Calculated properties

Task: estimate the HSE06 result for neutral antisite Ga on the In sublattice (Ga_In) (site 1 of 3) in trigonal In3GaAl4P8 (P3m1) (48-atom cell, from the pure elements) (remark: doubtful: it includes the strain energy of another functional's geometry).
Answer: energy of formation -0.51 eV

Q: What does PET-MAD-S 1.6 (machine-learned potential) give for a neutral Nb vacancy (V_Nb) in hexagonal Nb2RhAl3 (P63/mmc) (36-atom cell, from the pure elements)?
A: The energy of formation is 3.40 eV.

Task: estimate the r2SCAN result for a neutral N vacancy (V_N) (site 5 of 6) in orthorhombic Sc4InGaN6 (Pmm2) (24-atom cell, from the pure elements).
Answer: energy of formation 3.45 eV

Task: estimate the BEEF-vdW result for a neutral Bi vacancy (V_Bi) (site 2 of 2) in monoclinic Sc4AsSbBi2 (P2/m) (32-atom cell, from the pure elements) (remark: doubtful: it includes the strain energy of another functional's geometry).
Answer: energy of formation 2.16 eV

Q: What does PBEsol give for a neutral He interstitial in LiCaUF8 (I-4) (33-atom cell, from the pure elements)?
A: The energy of formation is 0.41 eV.

Q: What does r2SCAN+D3(BJ) give for a neutral Se vacancy (site 1 of 8) in ZrSn4S2Se8 (P3m1) (45-atom cell, from the pure elements)?
A: The energy of formation is 1.53 eV.

Q: What does optPBE-vdW give for neutral He at an interstitial site (He_i) in tetragonal Ca3MgIn12 (P4/mmm) (32-atom cell, from the pure elements) (remark: doubtful: it includes the strain energy of another functional's geometry)?
A: The energy of formation is 1.90 eV.

Task: estimate the PET-OMat-S (machine-learned potential) result for a neutral Os vacancy in Li4OsH6 (R-3c) (44-atom cell, from the pure elements).
Answer: energy of formation 3.71 eV

Q: What does N12 give for a neutral Rh vacancy (V_Rh) in hexagonal TaIrRh (P63/mmc) (36-atom cell, from the pure elements) (remark: doubtful: it includes the strain energy of another functional's geometry)?
A: The energy of formation is 1.06 eV.

Task: estimate the optB86b-vdW result for neutral C at an interstitial site (C_i) in orthorhombic HfFeB4 (Cmmm) (24-atom cell, from the pure elements) (remark: doubtful: it includes the strain energy of another functional's geometry).
Answer: energy of formation 4.83 eV

Q: What does HSE06 give for a neutral C vacancy (V_C) (site 4 of 6) in trigonal TiHf4NbC6 (P3m1) (48-atom cell, from the pure elements) (remark: doubtful: it includes the strain energy of another functional's geometry)?
A: The energy of formation is 1.19 eV.

Task: estimate the HSE06 result for a neutral Zr vacancy (V_Zr) in cubic ZrCu2Zn (Fm-3m) (32-atom cell, from the pure elements) (remark: doubtful: it includes the strain energy of another functional's geometry).
Answer: energy of formation 1.93 eV

Q: What does r2SCAN give for a neutral In vacancy (site 2 of 2) in InGa3Sb4 (R3m) (48-atom cell, from the pure elements) (remark: doubtful)?
A: The energy of formation is 1.99 eV.

Q: What does optB88-vdW give for a neutral C interstitial (C_i) in trigonal Hf6CN2 (P-31m) (27-atom cell, from the pure elements) (remark: doubtful: it includes the strain energy of another functional's geometry)?
A: The energy of formation is -2.08 eV.

Q: What does WC give for a neutral Fe vacancy (V_Fe) (site 3 of 4) in rhombohedral Fe7Ni (R-3m) (32-atom cell, Fe-rich) (remark: doubtful: it includes the strain energy of another functional's geometry)?
A: The energy of formation is 2.32 eV.

Task: estimate the TM result for a neutral I vacancy (V_I) in monoclinic Rb2ThCl2I4 (C2/m) (36-atom cell, from the pure elements) (remark: doubtful: it includes the strain energy of another functional's geometry).
Answer: energy of formation 3.59 eV

Task: estimate the r2SCAN result for neutral antisite I on the Br sublattice (I_Br) in orthorhombic Li2H4O2BrI (Pmm2) (40-atom cell, from the pure elements).
Answer: energy of formation 0.62 eV

Q: What does PET-OMAD-S (machine-learned potential) give for a neutral Zr vacancy (V_Zr) (site 1 of 3) in orthorhombic Zr5Ru6Al (Immm) (24-atom cell, from the pure elements)?
A: The energy of formation is 4.50 eV.

Q: What does BEEF-vdW give for a neutral In vacancy (V_In) in tetragonal Ti2InGa (P4/mmm) (32-atom cell, from the pure elements) (remark: doubtful: it includes the strain energy of another functional's geometry)?
A: The energy of formation is 1.59 eV.

Task: estimate the optB88-vdW result for neutral antisite In on the Ag sublattice (In_Ag) in cubic YScAgIn (F-43m) (32-atom cell, from the pure elements) (remark: doubtful: it includes the strain energy of another functional's geometry).
Answer: energy of formation -0.12 eV

Q: What does SevenNet-l3i5 (machine-learned potential) give for neutral O at an interstitial site (O_i) in tetragonal TiCu2Ge (P4/mmm) (32-atom cell, from the pure elements)?
A: The energy of formation is -2.71 eV.

Task: estimate the HSE06 result for neutral antisite Se on the Te sublattice (Se_Te) in orthorhombic Hg3SSeTe (Imm2) (30-atom cell, from the pure elements) (remark: doubtful: it includes the strain energy of another functional's geometry).
Answer: energy of formation -0.13 eV

Q: What does r2SCAN give for a neutral Si vacancy (V_Si) (next to 3 Co, 4 Hf, 1 Si and 1 Zr) in orthorhombic Hf2ZrCo2Si3 (Cmcm) (48-atom cell, from the pure elements)?
A: The energy of formation is 3.34 eV.

Task: estimate the r2SCAN result for neutral antisite Ni on the Cu sublattice (Ni_Cu) in tetragonal NiAgCu2 (P4/mmm) (32-atom cell, from the pure elements).
Answer: energy of formation 0.32 eV